Cs9PTe3 (Pm-3m), start: HSE06 by G0W0@HSE06 (with r2SCAN's spin-orbit coupling added) -> lowest direct QP gap from one-shot GW on HSE06 with spin-orbit interaction included 1.80 eV, excess of the smallest direct quasiparticle bandgap over the fundamental one in one-shot GW from HSE06, with spin–orbit interaction 0.00 eV